Calculated properties

Meep, on r²SCAN with the gap of HSE06 run on GeSiS3 (P21/c), gap: HSE06, wavelength: 193, period: 100, width: 30, height: 300 finished: wire-grid polarizer transmittance at 193 nm = 7 %